Calculated properties

Ba2RhTaO6 (Fm-3m, #225); r²SCAN; computed electronic band gap: 1.5 eV
Ca2Zn3Ga4Al (P-4m2, #115); r²SCAN; N(EF): 0.29 per eV per atom
C18H30N12NiO8S6 (P-1); r2SCAN+rVV10; shortest O–H distance: 0.97 Å; shortest N–H distance: 1.01 Å; shortest C–H distance: 1.08 Å; shortest C–N distance: 1.29 Å; smallest carbon–carbon separation d_min: 1.38 Å; shortest O–S distance: 1.46 Å
Li2CaSnBr6 (R3); r2SCAN+rVV10; energy above the ground-state hull: 28 meV per atom; crystal binding energy relative to isolated atoms: 3.39 eV per atom; density: 3.90 g/cc; formation enthalpy with spin-orbit coupling: -1.599 eV per atom
Ta8Ir (I4/mmm, #139); r²SCAN; ε1 at 633 nm: -5.8; ε2 at 633 nm: 24
AcAuSbH (P3m1, #156); r²SCAN; Bader partial charge averaged over Ac sites: 1.88 e; Bader partial charge averaged over Au sites: -0.81 e; Bader partial charge averaged over Sb sites: -0.65 e; Bader partial charge averaged over H sites: -0.41 e
YSi3N5 (P212121, #19); r²SCAN; shear modulus: 104 GPa; Young's modulus E: 258 GPa; Poisson's coefficient ν: 0.25; density: 3.97 g/cc; incompressibility K: 167 GPa; universal anisotropy index (5G_V/GR + KV/KR − 6): 0.11
NbCo5 (F-43m); r²SCAN; ΔEf: 0.0 eV per atom
CeClF3 (C2/m); r²SCAN; effective mass of electrons at an angle of 6° to the crystallographic a axis: 36 m_0
Ba3Fe2Sn7 (Cmmm, #65); r²SCAN; density of states at the Fermi energy including spin-orbit interaction: 0.53 per eV per atom
Y3Zr3NbN8 (R-3m, #166); r²SCAN; N(EF): 0.17 per eV per atom
K2SrCaF6 (P21/c, #14); r²SCAN; VB1–VB2 splitting: 0.00 eV
Pb6S5 (C2/m); r2SCAN+rVV10; ε1 at 633 nm: 11; ε2 at 633 nm: 7.4
La2AuZn3Al4 (P-4m2, #115); r²SCAN; occupation n_5d per La atom: 2.5; La 5d-band center vs. EF (occupied states): -2.05 eV; occupation n_4f per La atom: 0.1; La 4f-band center vs. EF (occupied states): -1.61 eV; occupation n_5d per Au atom: 9.6; Au 5d-band center vs. EF (occupied states): -5.30 eV
C10H16N2O8 (P-1, #2); r2SCAN+rVV10; average Bader volume of C: 7.8 Å^3; average Bader volume of H: 4.0 Å^3; average Bader volume of O: 16.4 Å^3; average Bader volume of N: 12.6 Å^3
TiWSi (Pnma); r²SCAN; ε1 at 633 nm: 6.2; ε2 at 633 nm: 24
Ba2MnTiO6 (Fm-3m); r2SCAN+U; ∂Eg/∂p: 37.9 meV/GPa; computed band-gap deformation potential dE_g/d ln V: -6.66 eV; computed change in the smallest direct energy gap per unit volumetric strain: -6.66 eV; volume scaling exponent of the magnetic moment: 0.67; incompressibility K: 176 GPa
K3Bi3NpS8 (R-3m, #166); r2SCAN+rVV10; energy above the ground-state hull: 2 meV per atom; crystal binding energy relative to isolated atoms: 3.79 eV per atom; density: 4.83 g/cc; formation enthalpy with spin-orbit coupling: -1.056 eV per atom
SrPtZnGa (R3m, #160); r²SCAN; elastic constant C11: 154 GPa; elastic constant C12: 75.6 GPa; elastic constant C13: 26.7 GPa; elastic constant C33: 90.5 GPa; elastic constant C44: 14.8 GPa; elastic constant C14: -1.3 GPa
La3Co2Sn4 (C2/m); r²SCAN; elastic constant C11: 93.8 GPa; elastic constant C12: 60.5 GPa; elastic constant C13: 32.1 GPa; elastic constant C22: 135 GPa; elastic constant C23: 27.6 GPa; elastic constant C33: 137 GPa
CsLiMnS2 (I-4m2, #119); r2SCAN shifted to the HSE06 gap; refractive index at 589 nm (E ⊥ c): 2.14; c-axis refractive index at 589 nm: 2.01
LiScIn4S8 (R3m, #160); HSE06; computed min. direct gap: 1.85 eV; computed band gap with SOC: 1.85 eV
CdBrCl (P3m1); HSE06; computed electronic band gap: 4.2 eV
TlCu(CO3)(OH) (P63/m, #176); r2SCAN+U+rVV10; energy above the ground-state hull: 6 meV per atom; density: 5.66 g/cc; formation enthalpy with spin-orbit coupling: -1.157 eV per atom
Sr5Ge3 (I4/mcm); r²SCAN; colour parameter L*: 74; CIELAB a*: -4; b* coordinate in CIELAB colour space: -4; CIELAB chroma C*: 6
C12H15ClN2O2S (P-1, #2); r2SCAN+rVV10; elastic constant C24: 1.6 GPa; elastic constant C25: 3.0 GPa; elastic constant C26: 0.4 GPa; elastic constant C34: -5.5 GPa; elastic constant C35: 5.4 GPa; elastic constant C36: -3.6 GPa
Ca2ScMgO (P4/mmm, #123); r²SCAN; unscreened Drude ħω_p: 2.82 eV; minimum unscreened plasma energy over polarizations: 2.36 eV; lowest volume plasmon energy Ep: 8.09 eV; Q_LSP (−ε′/ε″) at 633 nm: 0.12; solar absorptance of an opaque sample: 50 %; daylight transmission at 10 nm thickness: 43 %
silver bismuth disulfide (R-3m, #166); r²SCAN; shear modulus: 18.3 GPa; Young's modulus E: 50.3 GPa; Poisson's coefficient ν: 0.38; density: 7.11 g/cc; incompressibility K: 66.8 GPa; universal anisotropy index (5G_V/GR + KV/KR − 6): 0.66 [measured: AgBiS2 (matildite, P-3m1): density 6.9 g/cm³]
CrPd12Au3 (P4/mmm, #123); r²SCAN; average Bader volume of Cr: 10.5 Å^3; average Bader volume of Pd: 15.3 Å^3; average Bader volume of Au: 17.2 Å^3
Nb(S2)(P2S6) (Cmce, #64); r2SCAN+rVV10; me*: 3.10 m_0
CuSnSbSe3 (P21/m); r2SCAN+rVV10 shifted to the HSE06 gap; computed absorption edge offset above Eg: 0.16 eV; direct absorption edge (α = 10 μm⁻¹): 1.25 eV; absorption coefficient at 589 nm from direct transitions: 76 per μm; limiting efficiency of a 0.5-micrometre-thick solar cell based on the direct absorption spectrum: 20.1 %
C20H16N4O4 (P-1, #2); r2SCAN+SOC; r2SCAN band gap with spin-orbit coupling: 1.91 eV